PbO, 2D sheet, -1% in-plane biaxial strain by DFT-PBE → E<sub>vac</sub> − E<sub>CBM</sub> 2.0 eV
GeSb<sub>2</sub>Te<sub>4</sub>, 2D sheet by DFT-PBEsol (remark: doubtful) → E<sub>vac</sub> − E<sub>CBM</sub> 4.2 eV
Cu<sub>2</sub>WS<sub>2</sub>Se<sub>2</sub>, 2D sheet, -0.8% in-plane biaxial strain by DFT (LDA) (remark: doubtful) → E<sub>vac</sub> − E<sub>CBM</sub> 4.4 eV
Sc<sub>2</sub>SeTe<sub>2</sub>, 2D sheet by MS2 → E<sub>vac</sub> − E<sub>CBM</sub> 4.7 eV
Bi<sub>2</sub>Br<sub>2</sub>ClI<sub>3</sub>, 2D sheet by MS2 (remark: doubtful) → E<sub>vac</sub> − E<sub>CBM</sub> 4.0 eV
InOCl, 2D sheet by DFT-PBEsol → E<sub>vac</sub> − E<sub>CBM</sub> 4.9 eV
GeSe, 2D sheet, -3% in-plane biaxial strain by RPBE (remark: doubtful: it relaxed to a cell whose proportions differ from the given one's by over 8%) → E<sub>vac</sub> − E<sub>CBM</sub> 3.3 eV
GeSe<sub>2</sub>, 2D sheet, keeping the GeS<sub>2</sub> lattice by DFT-PBEsol → E<sub>vac</sub> − E<sub>CBM</sub> 3.9 eV
ordered AlSe<sub>0.5</sub>S<sub>0.5</sub>, 2D sheet, -2% in-plane biaxial strain by HSE06@PBE (remark: doubtful) → E<sub>vac</sub> − E<sub>CBM</sub> 3.7 eV
ordered GeS<sub>0.5</sub>Se<sub>0.5</sub>, 2D sheet by DFT-PBEsol → E<sub>vac</sub> − E<sub>CBM</sub> 3.4 eV
CoCrCl6, sheet, +4% uniaxial strain along a shortest lattice vector by DFT (LDA) → E<sub>vac</sub> − E<sub>CBM</sub> 5.5 eV
ordered MoS<sub>1.5</sub>Se<sub>0.5</sub>, 2D sheet by MS2 (remark: doubtful) → E<sub>vac</sub> − E<sub>CBM</sub> 4.6 eV
TlBr, 2D sheet, +0.8% in-plane biaxial strain by PW91 → E<sub>vac</sub> − E<sub>CBM</sub> 2.5 eV
WSeTe, 2D sheet, +2% in-plane uniaxial strain perpendicular to the shortest lattice vector, other dimensions fixed by DFT-PBEsol → E<sub>vac</sub> − E<sub>CBM</sub> 3.6 eV
SnSSe, 2D sheet by TPSS → E<sub>vac</sub> − E<sub>CBM</sub> 5.1 eV
InSe, sheet by revPBE+D3(BJ) → E<sub>vac</sub> − E<sub>CBM</sub> 3.5 eV